Simulation summary

Within rVV10, monoclinic C<sub>6</sub>H<sub>4</sub>Br<sub>2</sub>O<sub>2</sub>Te (space group Pc) (constrained to the C<sub>6</sub>H<sub>4</sub>Br<sub>2</sub>O<sub>2</sub>Se lattice) is found to have a hole mass (harmonic mean over directions) of 1.558 m_e.
orthorhombic PbSrCu<sub>2</sub>Lu<sub>2</sub>S<sub>6</sub> (space group Amm2) (+1.5% strain along the [100] axis, no transverse cell relaxation) was studied in PBEsol, where its hole mass (harmonic mean over directions) equals 1.256 m_e, its energy relative to the unstrained cell equals 1.694 meV/atom and its uniaxial stress, positive in tension equals 1.752 GPa.
Within r2SCAN, triclinic C<sub>20</sub>H<sub>14</sub>MnO<sub>10</sub> (space group P-1) (remark: doubtful) is found to have a hole mass (harmonic mean over directions) of 8.220 m_e.
cubic SnIrMnTi (space group F-43m) was studied in MVS, where its hole mass (harmonic mean over directions) equals 0.315 m_e.
orthorhombic SnCdO<sub>2</sub> (space group Pmm2) (4 GPa) was studied in rVV10, where its hole mass (harmonic mean over directions) equals 0.262 m_e.
Within r2SCAN, hexagonal ZnTe (space group P6<sub>3</sub>mc) (+2% strain along the [11-20] axis, no transverse cell relaxation) is found to have a hole mass (harmonic mean over directions) of 0.292 m_e, an energy relative to the unstrained cell of 2.842 meV/atom and a uniaxial stress, positive in tension of 1.655 GPa. As measured, unstrained ZnTe (phase not stated) has a hole mass of 0.6 m_e (weighted average).
Within r2SCAN, monoclinic ordered PbS<sub>0.25</sub>Se<sub>0.75</sub> (space group C2/m) (remark: doubtful) is found to have a hole mass (harmonic mean over directions) of 0.141 m_e.
trigonal ordered Cd<sub>0.75</sub>Zn<sub>0.25</sub>S<sub>0.5</sub>Te<sub>0.5</sub> (space group P3m1) was studied in AK13, where its hole mass (harmonic mean over directions) equals 0.473 m_e.